Formula  System  Method  Remark  IR intensity per cell from the dynamic dipole normal to the surface [km/mol]
alpha-cristobalite SiO2 (101) surface carrying 4.9 × 10¹⁴ single silanols/cm²  band of the Si-O stretch of O bonded to Hf and Si (mixed with the Hf-O stretch of O bonded to Hf and Si; motion of the slab's own bonds; one mode per cell) at the reacting site after the step O-HfCl3* + H2S → O-HfCl2(SH)* + HCl (earlier: HfCl4 binds at O-H and loses Cl as HCl), slab model with a cell area of 1.6 nm²  r2SCAN+rVV10  not checked against measurements; the product may have lower forms  300